Calculated properties

rhombohedral TiSiC2 [R3m], substitutional vanadium on the Ti site (site 2 of 2), 1-in-8 replacement
functional: optB86b-vdW
remark: doubtful: it includes the strain energy of another functional's geometry
ΔE_sub: 0.76 eV

MgLaYAg [P4mm], (110) surface, 10.6 Å film
functional: r²SCAN
average nearest-neighbor distance ⟨d_NN⟩: 3.115 angstrom
z_max − z_min of the slab's atomic positions: 8.172 angstrom
shortest interatomic distance d_min: 2.986 angstrom

tetragonal BeNa2SnSe4 [I-42m]
functional: N12-SX
calculated energy band gap: 1.35 eV

(010) monoclinic Zn4SSe3 surface [Cm], t_film = 3.9 Å
functional: r²SCAN
electron affinity χ: 3.09 eV

triclinic Ga3AlN2P2 [P1], neutral Al vacancy (4-fold site), 32-atom host supercell
functional: r²SCAN
maximum atomic displacement in the host lattice: 1.042 angstrom

rhombohedral LaHf2Zn9 [R-3m], neutral Zn vacancy (site 2 of 3), 36-atom host supercell
functional: r²SCAN
mean radial displacement of the defect's first coordination shell (positive outward): 0.000 angstrom
maximum atomic displacement in the host lattice: 0.200 angstrom

trigonal HfTiI6 [P-31m], neutral I vacancy, supercell size: 24 atoms, reference: pure elements
functional: rVV10
remark: doubtful
defect formation enthalpy ΔH_f: 2.89 eV

(100) orthorhombic GaAlNAs surface [Pmn21], t_film = 8.7 Å
functional: mBEEF
electron affinity χ: 3.83 eV

tetragonal NiAu2Zn3 [P4/mmm]
functional: HSE06
compression modulus: 130 GPa

InAlP2 [I-42d], Ge substituting for In, 1 in 8
functional: HSE06
remark: doubtful: it includes the strain energy of another functional's geometry
ΔE_sub: 1.61 eV

tetragonal Mg3Pt12Ge [P4/mmm], substitutional Mn on the Mg site (site 1 of 2), 1-in-6 replacement
functional: SevenNet-0 (machine-learned potential)
ΔE_sub: 0.91 eV

(110) cubic MgTiZn2 surface [Fm-3m], t_film = 11.1 Å
functional: r²SCAN+D3(BJ)
surface energy per unit area: 1.63 J m⁻²

tetragonal BaTaRuAs2 [I-4m2], substitutional Sn on the As site, 1-in-10 replacement
functional: r²SCAN
ΔE_sub: 1.60 eV

rhombohedral Ca3La2 [R-3m]
functional: BEEF-vdW
near-Fermi-level density of states (DOS, window half-width ≈ 0.2 eV): 1.438 states/eV per atom

(010) monoclinic In2AlF6 surface [C2/m], t_film = 14.5 Å
functional: SG4
remark: doubtful: it includes the strain energy of another functional's geometry
surface energy per unit area: 0.17 J m⁻²

trigonal BiSb5Se2Te7 [P3m1], neutral antisite Te on the Sb sublattice (site 4 of 5), supercell size: 45 atoms, reference: pure elements
functional: HSE06+D3(BJ)
remark: doubtful: it includes the strain energy of another functional's geometry
defect formation enthalpy ΔH_f: 1.29 eV